Task: estimate the ωB97M-V//ωB97X-D3(BJ) result for gaseous WEtF5 (name: ethylpentafluorotungsten).
Answer: W 5d character of the added electron's orbital in the geometry-optimised anion 70 %, F 2p character of the added electron's orbital in the geometry-optimised anion 21 %, fraction of the relaxed anion's excess-electron orbital outside the occupied free-atom shells 5 % and excess-electron orbital RMS radius (optimised anion) 1.4 angstrom

Q: What does DFT-r2SCAN give for a near-interface Si dangling bond with three O neighbours in SiO2 on the polar 4H-SiC surfaces (4.6 Å into the amorphous SiO2 from interface 1, the Si face, (0001), of 4H-SiC against SiO2, total charge 0, reaction: Si• + HF → Si-F + H) (remark: one path at one site in one model; the released atom ends up bonded, not free; an end point may not be fully relaxed; more than one step, with one saddle converged; not checked against measurements)?
A: The saddle-point energy relative to the neutral dangling bond and HF at infinite separation is 0.60 eV.

Q: What does r2SCAN+rVV10 on rescaled rev-vdW-DF2 geometries give for one Ti atom filling a monovacancy 2.2 Å beneath the Ta(110) surface (remark: the same calculation in rev-vdW-DF2 missed its lab check on pure metals)?
A: The energy to replace one tantalum atom with titanium using the elemental solids as reservoirs is 0.13 eV and the energy of segregation from the corresponding site 4.6 Å deep to this site (negative if favorable) is -0.04 eV.

Q: What does scalar-relativistic MP2 give for the Fe–Ru pair (neutral atoms, isolated) (lowest-lying state found, measured from the free-atom dissociation limit) (remark: not checked against measurements; less sure, as one determinant describes the pair poorly; far from CCSD(T), as second order isn't enough)?
A: The E_int at R = 1.6 Å is -1.631 eV.

Q: What does LAK on r2SCAN geometries give for an In atom (bonded to 4 O; 3.06 Å from the defect) at an O vacancy holding one H (charge +1; as H on metal; the missing O was bonded to 3 In and 1 Ga; nearest metals In at 2.1 Å, Ga at 2.2 Å, In at 2.3 Å, In at 2.7 Å and Zn at 3.0 Å) in amorphous phase of In-Ga-Zn-O with 4:1:1 cation stoichiometry (remark: such values missed their lab check, which had only other elements; a learned potential made the glass)?
A: The ¹¹⁵In C_Q is 88 MHz.

Q: What does DFT-HSE06 give for germanium on the silicon site in low quartz (SiO2) (N↑ − N↓ equivalent to 0 μB at q = 0 and 1 μB at q = -1) (remark: the same atoms are lower as another defect; one vibration describes it poorly; from an extrapolated curve; such values missed their lab check)?
A: The Huang-Rhys parameter for charge state -1, from the relaxed geometry of charge state 0 is 65.

Task: estimate the RPBE//rev-vdW-DF2 result for SiH3N(CH3)2 on Si-terminated CoSi2(111) (remark: the same calculation in rev-vdW-DF2 missed its lab check).
Answer: surface binding energy of the adsorbate, Eb (negative if bound) 0.07 eV and ΔE_form (ref. CH4(g), NH3(g), SiH4(g), H2(g)) 2.20 eV

Task: estimate the HSE06 on r2SCAN geometries result for a Ga atom (bonded to 4 O; 3.47 Å from the defect) at an O vacancy (charge 0; the missing O was bonded to 2 In and 1 Ga; nearest metals In at 1.9 Å, In at 1.9 Å, Ga at 3.0 Å, In at 3.1 Å and Ga at 3.5 Å) in InGaZnO4 (amorphous) (remark: such values missed their lab check; a learned potential made the glass).
Answer: ⁷¹Ga quadrupole coupling constant (C_Q) 16.5 MHz

Q: What does ωB97M-V/SMD//B3LYP-D4 give for the first transition state in the aqueous cleavage of the Al-O bond of Al(OH)2(H2O)-OSi(OH)3 (a cluster model of a silicate of Al) by NH2OH (by its O) (3 further explicit waters, etchant at 1 mol/L, a path on which the metal first binds the new group; at this point: Al-O forms)?
A: The Wiberg bond index (WBI) for the Al-O bond to the departing group is 0.57, the central Al atomic charge (IAO) is 1.50 e, the IAO charge on the leaving O is -1.07 e and the Al-O Wiberg bond order (forming bond) is 0.12.

Q: What does HSE06 on r2SCAN geometries give for an O atom (bonded to 1 In and 2 Ga; 3.78 Å from the defect) at interstitial H (charge +1; as a hydroxyl; nearest metals Ga at 2.4 Å, In at 2.6 Å, Ga at 2.9 Å, In at 3.0 Å and In at 3.2 Å) in amorphous In-Ga-O with In:Ga = 1:1 (remark: such values missed their lab check; a learned potential made the glass)?
A: The NQCC C_Q for ¹⁷O is 5.38 MHz.

Task: estimate the HSE06-D3(BJ)//r2SCAN+rVV10 result for the etch step (*Ge)(*Si)(*SiF)SiF + HF(g) → (*Ge)(*Si)SiF2 + *SiHF (HF breaking the Si-Si dimer bond; Ge in place of one of the site's Si neighbours) on Si(100)-(2×1), with one F on each dimer atom (1.18 nm² cell) (remark: r2SCAN+rVV10 missed its lab check on barriers).
Answer: intrinsic activation energy (relative to the adsorbed reactant) 1.61 eV, energy of the transition state relative to the isolated reactants 1.29 eV and energy barrier for the back reaction 2.70 eV

Task: estimate the HISS result for interstitial silicon in β-Si3N4 (space group P63/m, #176) (N↑ − N↓ equivalent to 0 μB at q = -2 and 1 μB at q = -3) (remark: such barriers missed their lab check, and real ones can be far lower).
Answer: Marcus barrier for conduction-band electron capture by the -2 charge state 0.06 eV and non-radiative hole-capture barrier by Marcus theory, starting from charge state -3 2.07 eV

Task: estimate the DFT-PBEsol result for Pca2_1 ZrO2:(Gd,Ge) with 6.25% Gd and 3.12% Ge on the cation sublattice and 1.56% charge-compensating V_O on the O sublattice (zero stress, single Zr29Gd2GeO63 SQS, single domain, axis 1 ∥ long axis, axis 3 ∥ P (fluorite reference)) (remark: not checked against measurements).
Answer: piezoelectric tensor element e31 -0.82 C m⁻², piezoelectric tensor element e32 -1.50 C m⁻², piezoelectric tensor element e15 0.06 C m⁻² and piezoelectric tensor element e24 0.83 C m⁻²

Task: estimate the PBEsol + dilute-defect thermodynamics with r2SCAN vibrations result for a ruthenium-on-silicon antisite in RuSi (space group Pm-3m, #221) (remark: not checked against measurements).
Answer: log10 of the equilibrium defect site fraction (per lattice site) at 400 °C, on-stoichiometry -28.1, log10 ceq (per lattice site) at 400 °C, Ru-rich by 0.2 at.% -21.6 and log10 ceq (per lattice site) at 400 °C, Si-rich by 0.2 at.% -34.6

Task: estimate the r2SCAN+rVV10 result for a free-standing (101) film of 6 cation layers cut from tetragonal (P42/nmc) Hf0.5Zr0.5O2 (indexed on a 3.6 × 3.6 × 5.2 Å cell, Hf and Zr in alternate planes, bare, doped with 1 Ge for Hf per 45 Å² cell, dopants in the outermost cation layer) (remark: not checked against measurements; the k-mesh can miss a band edge).
Answer: E_vac − E_VBM at the surface closest to the dopants 6.96 eV, ionization energy (IE) on the side opposite the dopants 6.99 eV, E_vac − E_CBM at the surface near the dopants 2.75 eV, χ (surface far from the dopants) 2.78 eV and computed E_gap (counting any surface states) 4.21 eV

Task: estimate the B2GP-PLYP-D3(BJ)//ωB97X-D3(BJ) result for the gas-phase dissociation tfac → CH3C(O)CHCCF3 + O (parent molecule: the neutral radical of the trifluoroacetylacetonato ligand) (remark: not checked against measurements).
Answer: bond cleavage energy at 0 K 5.31 eV